- CuIn5 in I4/mcm, No. 140, (100) surface plane, 3.5 Å thin film: r2SCAN meta-GGA (remark: doubtful) DOS within ~0.2 eV of E_F 0.380 states/eV per atom
- Ni5AlSe2 in I4/mmm, No. 139, 2D slab, 3L: HISS DOS within ~0.2 eV of E_F 0.275 states/eV per atom
- Ca4YSe5 in I4/mmm, No. 139: HSE06 hybrid DFT DOS within ~0.2 eV of E_F 0.145 states/eV per atom
- Sr3Au4Cu2 in C2/m, No. 12, (001) surface plane, 8.4 Å thin film: GGA-PBEsol (remark: doubtful) DOS within ~0.2 eV of E_F 0.359 states/eV per atom